| formula | symmetry | method | remark | energy relative to the composition-weighted average of Cs2SnCl6 and K2SnCl6 in their Fm-3m forms [meV/atom] |
|---|---|---|---|---|
| CsKSnCl6 | F-43m | r2SCAN | doubtful: it includes the strain energy of another functional's geometry | 5.900 |